Simulation summary

formula; system; method; remark; minimum energy thermochemically required for the reaction at 0 K [eV]
gas-phase ion-pair formation e⁻ + CrO2H(NMe2) → Cr(O)H(NMe2)⁺ + O⁻ + e⁻; -; B2GP-PLYP-D3(BJ)//ωB97X-D3(BJ); "not checked against measurements; the double hybrid and the other functionals disagree"; 14.28
gas-phase ion-pair formation e⁻ + La(NMe2)2(OH) → La(NMe2)(OH)⁺ + NMe2⁻ + e⁻; -; PBE0-D3(BJ)//ωB97X-D3(BJ); not checked against measurements; 7.52
gas-phase ion-pair formation e⁻ + Ti(NMe2)3(OSiH3) → Ti(NMe2)2(OSiH3)⁻ + NMe2⁺ (rearranged) + e⁻; -; r2SCAN-D4//ωB97X-D3(BJ); "not checked against measurements; a ground state's spin is unsure"; 9.11
gas-phase dissociative ionization e⁻ + Te(tBu)Cl → Te(tBu) + Cl⁺ + 2 e⁻; -; PBE0-D3(BJ)//ωB97X-D3(BJ); not checked against measurements; 15.73
gas-phase dissociative electron attachment e⁻ + MgCpPh → MgPh + Cp⁻; -; PBE0-D3(BJ)//ωB97X-D3(BJ); not checked against measurements; 1.73
loss of Cl⁻ from GeCl4(NH3) on gas-phase electron attachment to leave neutral GeCl3(NH3); -; CCSD(T)//ωB97X-D3(BJ); not checked against measurements; -0.07
the gas-phase dissociative electron attachment e⁻ + InF3(NCMe) → InF2(NCMe) + F⁻; NCMe: acetonitrile; CCSD(T)//ωB97X-D3(BJ); not checked against measurements; 1.54
gas-phase dissociative ionization e⁻ + MnCp(CO)(OH2) → Mn(CO)(OH2) + Cp⁺ + 2 e⁻; -; r2SCAN-D4//ωB97X-D3(BJ); "not checked against measurements; a ground state's spin is unsure"; 11.61
gas-phase dissociative ionization e⁻ + GeMe3(dmp) → GeMe3 + dmp⁺ (rearranged) + 2 e⁻; dmp: 3-dimethylaminopropyl; ωB97M-V//ωB97X-D3(BJ); not checked against measurements; 8.27
gas-phase ion-pair formation e⁻ + SbMe2(NEtMe) → SbMe(NEtMe)⁺ + CH3⁻ + e⁻; -; r2SCAN-D4//ωB97X-D3(BJ); not checked against measurements; 8.60
gas-phase ion-pair formation e⁻ + TaCl4(Me-amd) → TaCl3(Me-amd)⁺ + Cl⁻ + e⁻; Me-amd: N,N'-dimethylacetamidinato; PBE0-D3(BJ)//ωB97X-D3(BJ); not checked against measurements; 6.27
gas-phase dissociative electron attachment e⁻ + SbMe2(NEtMe) → SbMe(NEtMe)⁻ + CH3; -; r2SCAN-D4//ωB97X-D3(BJ); not checked against measurements; 1.37